First-principles data

formula, symmetry, case, method, electronic DOS in a window of about ±0.2 eV centered on the Fermi energy [states/eV per atom]
Ir₄Al, I4/m, -, DFT-LDA, 0.756
(110)-oriented AgCu₂Al surface, P4mm, 8.7 Å thick film, DFT (PBEsol), 0.371
(100)-oriented D022 TaNi₃ surface, I4/mmm, 7.2 Å thick film, vdW-DF2, 0.978
(11-20)-oriented Ba₂NiZn surface, R3m, 4.3 Å thick film, r2SCAN meta-GGA, 0.501